{"formula": "atomic O adsorbed on α-quartz SiO2(10-10) with 7.6 vicinal silanols per nm²", "case": "coverage 0.76 per nm²", "xc": "rev-vdW-DF2//r²SCAN+rVV10", "remark": "the same calculation in r2SCAN+rVV10 missed its lab check; at best metastable, as a reacted form is lower in r2SCAN+rVV10; a bond of the surface opens", "adsorption energy E_ads (negative = exothermic) [eV]": -1.52, "adsorption energy relative to ½ O₂ [eV]": 1.56}
{"formula": "carbon-bridged OSG (SiCOH) with bridging CH₂:O = 1:3 (model Si₃₂C₁₆O₄₈H₃₂)", "case": "reaction Si-C + HCl → Si-Cl + H-C of one molecule with one Si-C bond, for one 1.87 Å Si–C bond selected for low transition-state energy, attacked Si coordinated by 2 O and 2 C, leaving C by 2 H and 2 Si, at 108°, 108° and 120° to the breaking bond", "xc": "r²SCAN on r²SCAN+rVV10 geometries", "remark": "not checked against measurements; the glass is a bond-switching model", "energy of the molecular precursor state relative to the gas-phase molecule plus the empty glass [eV]": -0.09}
{"formula": "H2O impurity (one molecule, intact or as two OH) in amorphous 2:1:2 In-Ga-Zn oxide", "xc": "r2SCAN", "remark": "a learned potential made the glass; not checked against measurements, and a related check on crystals missed", "standard deviation over sites beside voids of the energy as two hydroxyls less that as the whole molecule [eV]": 0.20}
{"formula": "gas-phase ion-pair formation e⁻ + GeH2(NHMe2) → GeH2⁻ + HNMe2⁺ + e⁻", "xc": "PBE0-D3(BJ)//ωB97X-D3(BJ)", "remark": "not checked against measurements", "thermodynamic threshold energy at 0 K [eV]": 8.13}
{"formula": "beta-gallium oxide", "sg": "C2/m, monoclinic", "case": "substitutional nitrogen on the oxygen site complexed with the oxygen vacancy, lowest-energy structure on the migration pathway", "xc": "HSE06", "remark": "a rival form or path lies close; not checked against measurements", "min eig(Pij), elastic dipole tensor, q = -1, EF − E_VBM = 0 (positive for expansion) [eV]": -6.6, "P2 (principal elastic dipole components ordered P1 ≤ P2 ≤ P3, positive = expansive), q = -1, EF = E_VBM [eV]": 2.2, "elastic dipole tensor, max. principal value (q = -1, EF at VBM, > 0 for expansion) [eV]": 5.6}
{"formula": "gas-phase dissociation Sb(OMe)⁺ → Sb⁺ + OCH3", "xc": "ωB97M-V//ωB97X-D3(BJ)", "remark": "not checked against measurements; an atom's spin-orbit lowering may be too small", "ΔE of dissociation at 0 K [eV]": 3.35}
{"formula": "CH₂C(C)NCHC adsorbed on the Ni (111) facet", "xc": "rev-vdW-DF2", "remark": "this method missed its lab check", "formation energy E_f with respect to gaseous CH₄, NH₃ and H₂ [eV]": 6.89}
{"formula": "oxidative reaction between the HO₂⁻ ion and the Si–H bond of Si(GeH₃)(OH)₂–H (model cluster for SiGe) in aqueous medium", "case": "stepwise oxidation mechanism, 3 additional explicit waters, etchant concentration 1 mol/L", "xc": "ωB97M-V/SMD//B3LYP-D4", "remark": "this method missed its lab check", "maximum Gibbs energy rise from the reactants or any minimum to a later transition state at 25 °C [kJ mol⁻¹]": 61.6, "log₁₀(k_TST/s⁻¹) per bond (25 °C, [etchant] = 1 M)": 2.0, "log_10 of the per-bond second-order Eyring rate constant (M⁻¹ s⁻¹) at 25 °C in the dilute limit": 4.2}
{"formula": "amorphous In-Ga-Zn oxide (In:Ga:Zn = 3:1:2)", "case": "O atom (bonded to 2 In and 1 Ga; to 2 In, 1 Ga and 1 Zn without the defect; 2.55 Å from the defect) at an O vacancy holding two H (charge 0; as two H on metals; the missing O was bonded to 2 In, 1 Ga and 1 Zn; nearest metals In at 2.1 Å, In at 2.1 Å, Ga at 2.3 Å, Zn at 2.8 Å and Ga at 3.3 Å)", "xc": "HSE06 on r²SCAN geometries", "remark": "such values missed their lab check; a learned potential made the glass; includes a lasting rearrangement of the glass", "¹⁷O quadrupole coupling constant (C_Q) [MHz]": -2.78}
{"formula": "gaseous Al(dmap)Cl2", "case": "10 Pa in 100 Pa of N2, dmap: 1-dimethylamino-2-propoxide", "xc": "unimolecular rate theory on CCSD(T)//PBE0-D3(BJ)", "remark": "the same calculation in ωB97M-V missed its lab check on main-group rates", "log10 of the total first-order rate constant for one-step unimolecular decomposition, in s⁻¹, at 100 °C": -23.8, "log10 of the total first-order rate constant for one-step unimolecular decomposition, in s⁻¹, at 200 °C": -15.1, "log10 of the total first-order rate constant for one-step unimolecular decomposition, in s⁻¹, at 300 °C": -10.0, "log10 of the total first-order rate constant for one-step unimolecular decomposition, in s⁻¹, at 400 °C": -6.0, "thermal decomposition temperature, defined by k = 0.01 s⁻¹ for total one-step unimolecular decomposition [°C]": 530}
{"formula": "amorphous 2:1:1 indium-gallium-zinc oxide", "case": "Ga atom (bonded to 5 O; 2.68 Å from the defect) at an O vacancy (charge +2; the missing O was bonded to 3 In; nearest metals In at 2.2 Å, In at 2.5 Å, Ga at 2.7 Å, Zn at 2.7 Å and Zn at 2.8 Å)", "xc": "r2SCAN", "remark": "not checked against measurements; a learned potential made the glass; includes a lasting rearrangement of the glass; without the cell's charged background, about 0.2 eV higher per unit of positive charge; with the core hole its sign may differ", "initial-state Ga 1s binding energy relative to the average for gallium in the defect-free film [eV]": 0.00, "initial-state Ga 1s core-level shift (CLS) from the same atom's binding energy in the pristine structure [eV]": 0.16}
{"formula": "cubic cobalt monosilicide", "sg": "P2₁3, cubic", "case": "free-standing (100) slab, 1.75 nm thick,, thickness 32 atomic layers, two mixed Co/Si surfaces, each cut 0.87 Å above the underlying Co/Si layer", "xc": "r2SCAN", "remark": "magnetic here, unlike the bulk, perhaps spuriously; functionals differ widely on its moments", "largest local magnetic moment on any atom [μ_B]": 0.85, "minimum atomic magnetic moment m_min (negative when opposite to the largest moment) [μ_B]": -0.16, "signed sum of atomic magnetic moments in the 32-atom cell [μ_B]": 3.06}
{"formula": "monoclinic ordered Hf₀.₅Zr₀.₅O₂", "sg": "Pc, monoclinic", "case": "substitutional gallium on the hafnium site, polar orthorhombic phase, Hf and Zr in alternate (001) planes, charge +1, spin 1, about C1 symmetry, nucleus: Ga with 5 O at 1.90 to 2.04 Å, part of the defect, 2.01 Å from the atom with the most spin", "xc": "PBEsol on HSE06 geometries", "remark": "a lower, rearranged state exists", "⁶⁹Ga nuclear quadrupole coupling eQV_zz/h [MHz]": -13.6, "site spin magnetisation (Voronoi-cell integration) [electrons]": -0.008}
{"formula": "an N dangling bond (backed by two Si) near the interface of Si3N4 on Si(001)", "case": "1.6 Å into the amorphous Si3N4 from interface 1, total charge +1, reaction: among the atoms of N-H + H on an anion, a step that breaks Si-Si, N-H and N-H and forms Si-N, Si-H and N-H", "xc": "HSE06", "remark": "one path at one site in one model; not checked against measurements", "reaction energy, ΔE [eV]": -0.50}
{"formula": "amorphous HfO₂ with 6.7×10¹⁴ OH/cm²", "case": "inhibitor layer of 3-hexyne (bound by hexyne + H* → C6H11*), slab cell with a surface area of 1.19 nm²", "xc": "optB88-vdW//r²SCAN+rVV10", "remark": "r2SCAN+rVV10 missed its lab check on layers' densities and losses; one patch of a glass that a learned potential made; this layer may not form", "coverage at saturation, defined by site exhaustion or by further molecules gaining over 0.5 eV less than the first [molecules per nm²]": 2.5}
{"formula": "amorphous InGaZnO4", "case": "Zn atom (bonded to 4 O; 3.97 Å from the defect) at an O vacancy holding one H (charge +1; as H on metal; the missing O was bonded to 2 In, 1 Ga and 1 Zn; nearest metals In at 2.0 Å, Zn at 2.1 Å, Ga at 2.2 Å, In at 2.8 Å and Zn at 3.2 Å)", "xc": "r2SCAN", "remark": "such values missed their lab check; a learned potential made the glass; the sign means little, as η is near 1", "⁶⁷Zn NQCC (C_Q) [MHz]": -18.1, "electric field gradient asymmetry parameter": 0.90}
{"formula": "NiF(OH) → Ni(OH) + F (gas phase)", "xc": "ωB97M-V//ωB97X-D3(BJ)", "remark": "not checked against measurements", "D_0 [eV]": 5.09}
{"formula": "orthorhombic TaNiB", "sg": "Cmcm, orthorhombic", "case": "c < a < b setting", "xc": "r²SCAN + Boltzmann transport with electron-phonon scattering", "remark": "this method missed its lab check", "ρph along the a axis at 295 K [μΩ-cm]": 13.0, "phonon-limited electrical resistivity along b at 295 K [μΩ-cm]": 67.3, "electrical resistivity due to phonon scattering at 295 K, current along c [μΩ-cm]": 16.7, "resistivity due to phonon scattering at T = 295 K (1/σ_avg, with σ averaged over directions) [μΩ-cm]": 19.8, "electron mean free path at 295 K, ρλ/ρph [nm]": 7.86}
{"formula": "H-terminated Ge(110) except at the reaction site", "case": "reaction CH3* + H* → CH4(g) (recombinative desorption) at two bonded surface atoms (Ge-CH3 and Ge-H), lateral cell area of 1.36 nm²", "xc": "HSE06-D3(BJ)//r²SCAN+rVV10", "remark": "r2SCAN+rVV10 missed its lab check on barriers; a higher saddle may lie on the way; the surface rearranged as it relaxed", "barrier height [eV]": 2.61, "reverse activation energy from the adsorbed products [eV]": 1.80}
{"formula": "gaseous In(CH2tBu)Cl2", "case": "name: dichloro(neopentyl)indium", "xc": "binary-encounter-Bethe (BEB) theory on Hartree-Fock orbitals with an ωB97M-V threshold", "remark": "not checked against measurements", "total electron ionization cross section at 12 eV [Å²]": 0.270, "total electron ionization cross section at 15 eV [Å²]": 2.32, "total electron ionization cross section at 20 eV [Å²]": 7.38, "total electron ionization cross section at 30 eV [Å²]": 14.6, "total electron ionization cross section at 50 eV [Å²]": 20.9, "total electron ionization cross section at 70 eV [Å²]": 22.3}
{"formula": "diamond cubic silicon", "sg": "Fd3̄m, cubic", "case": "substitutional carbon dopant complexed with interstitial carbon, charge 0, spin 1, about D2d symmetry, nucleus: C with 1 C at 1.42 Å and 2 Si at 1.90 Å, part of the defect and with the most spin, mean of 2 alike", "xc": "r²SCAN on HSE06 geometries", "site spin magnetisation (Voronoi-cell integration) [electrons]": 0.607}
{"formula": "dissociative attachment of a free electron to ClF₂ (gas phase, products ClF⁻ and F)", "xc": "CCSD(T)//ωB97X-D3(BJ)", "remark": "not checked against measurements", "thermodynamic threshold energy at 0 K [eV]": -1.64}
{"formula": "Hhfac adsorbed on Rh(111)", "case": "Hhfac: hexafluoroacetylacetone (enol)", "xc": "optB88-vdW//rev-vdW-DF2", "remark": "the same calculation in rev-vdW-DF2 missed its lab check", "E_ads (negative if bound) [eV]": -1.96, "reaction energy of formation from gaseous H₂O, CH₄, HF and H₂ [eV]": 7.58}
{"formula": "borophosphosilicate glass with a 3:2:14 molar ratio of boron to phosphorus to silicon (model composition Si₂₈B₆P₄O₇₅)", "case": "one NH3 molecule", "xc": "r²SCAN on r²SCAN+rVV10 geometries", "remark": "not checked against measurements; the glass is a bond-switching model; in some cells a structure isn't fully relaxed", "dissolution energy at the most favourable site (referenced to the free gas, negative for binding, 5-cell median) [eV]": -0.75}